| compound | space group | functional | formation energy per atom [eV atom⁻¹] |
|---|---|---|---|
| Ag2PtBr4 | Cmce, #64 | r2SCAN+rVV10 | -0.3 |
| PrGdCl3 | C2/m | r2SCAN+rVV10 | -2.2 |